[SevenNet-0 (machine-learned potential)] SnGe₄SiN₈ in C2/m, No. 12, neutral Sn on the Ge site (4-fold site), 28-atom cell, chemical potentials of the pure elements: defect formation enthalpy ΔH_f = 0.58 eV
[LDA] CuAl in P6̄m2, No. 187 (remark: doubtful: it includes the strain energy of another functional's geometry): E_form = -0.14 eV per atom; vs expt.: CuAl (C2/m): formation enthalpy -9.8 kcal/mol (298 K)
[RPBE] ZnCu₄ in I4/m, No. 87, (110) slab, 4.1 Å thick (remark: doubtful: it includes the strain energy of another functional's geometry): specific surface energy = 1.35 J m⁻²
[PBE] MoWHO5 in Cm, close pair: minimum H–H separation = 2.474 angstrom